{"compound": "polar orthorhombic (Pca21) HfO2 with Sn on 3.12% of the cation sites and uncompensated vacancies on 3.12% of the O sites", "system": "stress-free, one quasi-random Hf31SnO62 cell", "method": "r²SCAN+rVV10", "remark": "not checked against measurements", "mean static permittivity (at fixed strain)": 21.6, "mean optical permittivity": 5.01, "static permittivity along the long axis a (at fixed strain)": 19.4, "static permittivity along b (at fixed strain)": 22.6, "static permittivity along the polar axis c (at fixed strain)": 22.8}
{"compound": "Ca2HfO4 in the Ruddlesden-Popper structure", "system": "(001) film at 0% biaxial strain, space group Pbca, the ideal Ruddlesden-Popper cell's axes a ≤ b, single domain at 0 K and fixed strain", "method": "GGA-PBEsol", "remark": "not checked against measurements", "mean static permittivity": 19.2, "static permittivity normal to the film": 14.4, "static permittivity along a": 21.5, "static permittivity along b": 21.5, "static permittivity along c": 14.4}
{"compound": "perovskite-phase SrTiO3 with 1 zinc and 2 tantalum co-substituted for titanium in every 4 formula units", "system": "lowest arrangement found, stress-free, space group P-1, pseudocubic axes a ≤ b ≤ c, single domain at 0 K and fixed strain", "method": "LDA", "remark": "the same calculation in r2SCAN+rVV10 missed its lab check; functionals disagree over twofold along one direction; functionals disagree on whether it's polar; omits the quantum motion that keeps real SrTiO3 non-polar", "mean static permittivity": 148, "static permittivity along a": 122, "static permittivity along b": 187, "static permittivity along c": 135}
{"compound": "Ti-doped m-HfO2 (P21/c), 12.5 cat% Ti", "system": "clamped to the polar phase's (111) plane at +2% biaxial strain, in its own lowest orientation, one quasi-random Hf28Ti4O64 cell", "method": "LDA", "remark": "not checked against measurements", "mean static permittivity (at fixed strain)": 21.0, "static permittivity normal to the film (at fixed strain, with its long axis at about 55° to the film's normal, its twofold axis at about 55° to the film's normal and the normal within its obtuse angle)": 22.2, "mean optical permittivity": 5.46, "lowest principal static permittivity (at fixed strain)": 16.5, "middle principal static permittivity (at fixed strain)": 23.3, "highest principal static permittivity (at fixed strain)": 23.3}
{"compound": "Tb-substituted m-phase Hf0.5Zr0.5O2 (P21/c) with a Tb cation fraction of 12.5% and a compensating O-vacancy fraction of 3.12%", "system": "stress-free, one quasi-random Hf14Zr14Tb4O62 cell", "method": "LDA", "mean static permittivity (at fixed strain)": 18.2, "lowest principal static permittivity (at fixed strain)": 15.6, "middle principal static permittivity (at fixed strain)": 18.6, "highest principal static permittivity (at fixed strain)": 20.3}
{"compound": "Lu-substituted m-phase HfO2 (P21/c) with a Lu cation fraction of 12.5% and a compensating O-vacancy fraction of 3.12%", "system": "stress-free, one quasi-random Hf28Lu4O62 cell", "method": "GGA-PBEsol", "mean static permittivity (at fixed strain)": 17.4, "lowest principal static permittivity (at fixed strain)": 14.8, "middle principal static permittivity (at fixed strain)": 17.8, "highest principal static permittivity (at fixed strain)": 19.4}
{"compound": "polar orthorhombic (Pca21) HfO2 with La on 6.25% of the cation sites and Nb on 6.25% of the cation sites", "system": "(001) film at 0% biaxial strain, one quasi-random Hf28La2Nb2O64 cell", "method": "GGA-PBEsol", "remark": "not checked against measurements", "mean static permittivity (at fixed strain)": 24.9, "static permittivity normal to the film (at fixed strain)": 25.1, "mean optical permittivity": 5.27, "static permittivity along the long axis a (at fixed strain)": 21.9, "static permittivity along b (at fixed strain)": 27.8, "static permittivity along the polar axis c (at fixed strain)": 25.1}
{"compound": "ZrO2 in the tetragonal P42/nmc structure with Sc replacing 6.25% of the cations, charge-balanced by vacancies on 1.56% of the O sites", "system": "clamped to the polar phase's (001) plane at -2% biaxial strain, in its own lowest orientation, one quasi-random Zr30Sc2O63 cell", "method": "r²SCAN+rVV10", "remark": "this method missed its lab check", "mean static permittivity (at fixed strain)": 36.2, "static permittivity normal to the film (at fixed strain, with its fourfold axis in the film's plane)": 47.5, "lowest principal static permittivity (at fixed strain)": 19.4, "middle principal static permittivity (at fixed strain)": 41.2, "highest principal static permittivity (at fixed strain)": 48.1}
{"compound": "rutile TiO2 with 1 Sr for Ti and 1 O vacancy in 16 formula units", "system": "lowest arrangement found, stress-free, space group Cm, the ideal rutile cell's axes a ≤ b, single domain at 0 K and fixed strain", "method": "GGA-PBEsol", "remark": "the same calculation in r2SCAN+rVV10 missed its lab check; the rutile cell is partly reconstructed; the rutile cell can't hold a distortion that may lower it; the cell is polar, so this may be a frozen ferroelectric's response; undoped rutile TiO2 comes out much too soft", "mean static permittivity": 131, "static permittivity along a": 104, "static permittivity along b": 104, "static permittivity along c": 184}
{"compound": "tetragonal (P42/nmc) ZrO2 with Lu on 3.12% of the cation sites and Nb on 3.12% of the cation sites", "system": "stress-free, one quasi-random Zr30LuNbO64 cell", "method": "r²SCAN", "remark": "the same calculation in r2SCAN+rVV10 missed its lab check", "mean static permittivity (at fixed strain)": 56.1, "lowest principal static permittivity (at fixed strain)": 18.5, "middle principal static permittivity (at fixed strain)": 72.5, "highest principal static permittivity (at fixed strain)": 77.2}
{"compound": "monoclinic P21/c phase of ZrO2 with 6.25 cat.% Sn and an uncompensated O-vacancy site fraction of 3.12%", "system": "stress-free, one quasi-random Zr30Sn2O62 cell", "method": "r²SCAN", "remark": "not checked against measurements", "mean static permittivity (at fixed strain)": 21.5, "mean optical permittivity": 5.08, "lowest principal static permittivity (at fixed strain)": 17.9, "middle principal static permittivity (at fixed strain)": 22.6, "highest principal static permittivity (at fixed strain)": 24.1}
{"compound": "tetragonal (P42/nmc) Hf0.5Zr0.5O2 with Si on 18.8% of the cation sites", "system": "stress-free, one quasi-random Hf13Zr13Si6O64 cell", "method": "LDA", "remark": "the same calculation in r2SCAN+rVV10 missed its lab check; the tetragonal cell is distorted, and is tetragonal only on average; the cell is held, and may deform if free", "mean static permittivity (at fixed strain)": 25.3, "lowest principal static permittivity (at fixed strain)": 19.8, "middle principal static permittivity (at fixed strain)": 24.5, "highest principal static permittivity (at fixed strain)": 31.5}
{"compound": "rutile TiO2 with 1 Si for Ti in 8 formula units", "system": "(110) film at 0% biaxial strain, space group C2/m, the ideal rutile cell's axes a ≤ b, single domain at 0 K and fixed strain", "method": "LDA", "remark": "the same calculation in r2SCAN+rVV10 missed its lab check; for one orientation of the dopants; undoped rutile TiO2 comes out much too soft", "mean static permittivity": 94.6, "static permittivity normal to the film": 77.6, "static permittivity along a": 80.6, "static permittivity along b": 80.6, "static permittivity along c": 123}
{"compound": "cation–anion co-doped tetragonal HfO2 (P42/nmc) with Sc on 12.5% of cation sites and F on 6.25% of anion sites", "system": "stress-free, one quasi-random Hf28Sc4O60F4 cell", "method": "HSE", "remark": "the same calculation in r2SCAN+rVV10 missed its lab check; the tetragonal cell is distorted, and is tetragonal only on average", "mean static permittivity (at fixed strain)": 24.8, "lowest principal static permittivity (at fixed strain)": 18.8, "middle principal static permittivity (at fixed strain)": 26.4, "highest principal static permittivity (at fixed strain)": 29.2}
{"compound": "(In, Nb)-codoped t-HfO2 (P42/nmc) with dopants on 12.5% and 12.5% of cation sites, respectively", "system": "stress-free, one quasi-random Hf24In4Nb4O64 cell", "method": "r²SCAN", "remark": "the same calculation in r2SCAN+rVV10 missed its lab check; the tetragonal cell is distorted, and is tetragonal only on average", "mean static permittivity (at fixed strain)": 44.8, "lowest principal static permittivity (at fixed strain)": 18.2, "middle principal static permittivity (at fixed strain)": 55.1, "highest principal static permittivity (at fixed strain)": 61.2}
{"compound": "Si-alloyed polar Pca2₁ Hf0.5Zr0.5O2 with Si on 6.25% of cation sites", "system": "(001) film at -3% biaxial strain, one quasi-random Hf15Zr15Si2O64 cell", "method": "GGA-PBEsol", "remark": "not checked against measurements", "mean static permittivity (at fixed strain)": 22.5, "static permittivity normal to the film (at fixed strain)": 25.3, "mean optical permittivity": 5.27, "static permittivity along the long axis a (at fixed strain)": 19.8, "static permittivity along b (at fixed strain)": 22.5, "static permittivity along the polar axis c (at fixed strain)": 25.3}